Simulation summary

Q: What does r2SCAN on HSE06 geometries give for vanadium (V, which isn't a vacancy) on Zr's site in monoclinic ZrO2 (space group P21/c) (charge 0, spin 1/2, about C1 symmetry, nucleus: Zr with 7 O at 2.07 to 2.28 Å, 3.31 Å from the atom with the most spin) (remark: hardly checked against measurements for such a metal; the isotropic part lacks core polarization; in a test radical the isotropic part was over 25% off the all-electron value)?
A: The ⁹¹Zr dipolar hyperfine term T (A∥ = a_iso + 2T) is -0.75 MHz.